Simulation summary

1. hydroxyl-terminated hexagonal La₂O₃(0001) with a surface OH density of 10.0 nm⁻², band of the O-H stretch of OH bonded to three La (the higher in wavenumber of 2 such; one mode per cell) at the reacting site before the step O-H* + O-HfCl3* → (O)2HfCl2* + HCl (earlier: HfCl4 binds at O-H and loses Cl as HCl), computational cell 1.2 nm² in area: r²SCAN+rVV10 (remark: not checked against measurements; one of several forms of this termination) infrared intensity (per cell, field normal to the surface) 11 km/mol
2. α-cristobalite SiO₂(101) slab bearing 4.9 single silanols (≡Si-OH) per square nanometer of surface, band of the O-H stretch of weakly hydrogen-bonded OH bonded to Si (the higher in wavenumber of 2 such; 2 modes per cell) at the reacting site before the step Ru(chd)(CO)3 → Ru(chd)(CO)2* + CO (chd = 1,3-cyclohexadiene), computational cell 1.6 nm² in area: rev-vdW-DF2 (remark: not checked against measurements) infrared intensity (per cell, field normal to the surface) 6.1 km/mol